Calculations on the S-Al pair (S_O–Al_Hf) in monoclinic HfO2 (No. 14) (charge 0, spin 1/2, on the O site with 3 Hf at a mean 2.08 Å, about C1 symmetry, nucleus: S with 1 Al at 2.25 Å, 1 O at 2.28 Å and 3 Hf at 2.56 to 3.02 Å, part of the defect and with the most spin) with HSE06 (remark: this charge is never the stable one; the isotropic part lacks core polarization) yield a principal ³³S hyperfine value (smallest in size) of 6.31 MHz, a principal ³³S hyperfine value (middle in size) of 6.51 MHz and a principal ³³S hyperfine value (largest in size) of 151 MHz. Calculations on the Cu-S pair (Cu_i–S_O) in alpha-quartz SiO2 (charge 0, spin 1/2, about C1 symmetry, nucleus: S with 2 Si at 2.04 to 2.42 Å and 1 Cu at 2.22 Å, part of the defect, 2.22 Å from the atom with the most spin) with HSE06 (remark: this charge is never the stable one; the isotropic part lacks core polarization) yield a principal ³³S hyperfine value (smallest in size) of 52.8 MHz, a principal ³³S hyperfine value (middle in size) of 53.8 MHz and a principal ³³S hyperfine value (largest in size) of 124 MHz.